Simulation summary

When RbMgAgTe2 [I-4m2] (-1% uniaxial strain along [001]) is calculated with DFT-PBEsol, the lowest zone-centre optic mode frequency (negative when imaginary) is 47.28 cm-1, the ⟨ε<sub>∞</sub>⟩ is 6.387 and the n<sub>∞</sub> (orientational average) is 2.527.
When MgY<sub>4</sub>Se<sub>7</sub> [Cm] (+1% [010] uniaxial strain) is calculated with MACE-MPA-0 (machine-learned potential), the volume per atom is 25.6 Å³/atom.
We ran HISS on SrAg5 [F-43m] (at 1 GPa) and found that its lowest zone-centre optic mode frequency (negative when imaginary) is 52.30 cm-1.
We ran DFT-HSE06 on MgPt<sub>2</sub>Zn<sub>3</sub> [P6/mmm] and found that its density of states N(E) averaged over approximately E<sub>F</sub> ± 0.2 eV is 0.295 states/eV per atom.